Simulation summary

crystal; space group; system; theory; result
ordered Hf₀.₅Ti₀.₅O₂; C2/m, no. 12; (100) slab, 10.2 Å thin film; DFT-PBE; "mean distance to the nearest neighbour 1.953 Å; distance between the film's outermost nuclei 8.574 Å; shortest distance between two atoms 1.892 Å"
ordered W₀.₅Mo₀.₅; Imma, no. 74; (001) slab, 4.4 Å thin film; DFT (r2SCAN); "mean distance to the nearest neighbour 2.577 Å; distance between the film's outermost nuclei 2.136 Å; shortest distance between two atoms 2.577 Å"
titanium(IV) oxide-II; -; (010) slab, 11.0 Å thin film; DFT-PBEsol; "mean distance to the nearest neighbour 1.844 Å; distance between the film's outermost nuclei 9.795 Å; shortest distance between two atoms 1.799 Å"
Ta2O5; Cmmm; (010) surface, 6.5 Å film; DFT-PBEsol; "mean distance to the nearest neighbour 1.926 Å; distance between the film's outermost nuclei 4.517 Å; shortest distance between two atoms 1.879 Å"
Ba2N; R-3m; (11-20) surface, 4.0 Å film; DFT-PBE; "mean distance to the nearest neighbour 2.501 Å; distance between the film's outermost nuclei 2.337 Å; shortest distance between two atoms 2.501 Å"
copper indium selenide; R3m, no. 160; (112̄0) slab, 4.1 Å thin film; DFT-PBEsol; "mean distance to the nearest neighbour 2.419 Å; distance between the film's outermost nuclei 2.701 Å; shortest distance between two atoms 2.315 Å"
TaN; -; (10-10) film, about 8 Å thick, with Hf for the outermost Ta; DFT-PBEsol; "mean distance to the nearest neighbour 2.158 Å; height between the outermost atoms 6.540 Å; distance from a replaced site to the nearest atom of the rest of the film 2.150 Å"
anatase-type ZrO2; I41/amd; (001) surface, 10.7 Å film; DFT-PBEsol; "mean distance to the nearest neighbour 2.066 Å; distance between the film's outermost nuclei 8.988 Å; shortest distance between two atoms 2.060 Å"
intermetallic AgCu₂Sn; Cmcm, no. 63; (001) slab, 11.0 Å thin film; DFT-PBEsol; "mean distance to the nearest neighbour 2.675 Å; distance between the film's outermost nuclei 9.184 Å; shortest distance between two atoms 2.635 Å"
scandium orthoniobate; Pmn2₁, no. 31; (100) slab, 6.8 Å thin film; DFT-PBEsol; "mean distance to the nearest neighbour 1.892 Å; distance between the film's outermost nuclei 6.232 Å; shortest distance between two atoms 1.772 Å"
intermetallic Co₃Ag; I4/mmm, no. 139; (100) slab, 3.7 Å thin film; DFT-PBE; "mean distance to the nearest neighbour 2.455 Å; distance between the film's outermost nuclei 3.184 Å; shortest distance between two atoms 2.391 Å"
intermetallic SrAg₂; Imma, no. 74; (110) slab, 10.1 Å thin film; DFT-PBEsol; "mean distance to the nearest neighbour 2.897 Å; distance between the film's outermost nuclei 9.202 Å; shortest distance between two atoms 2.725 Å"